First-principles data

Q: What does r2SCAN+rVV10 give for orthorhombic ordered Ta1.5Nb0.5Rh2In (space group Amm2) (remark: doubtful: it includes the strain energy of another functional's geometry)?
A: The alloy formation enthalpy from the I4/mmm parent compounds Ta2Rh2In and Nb2Rh2In is 1.796 meV/atom.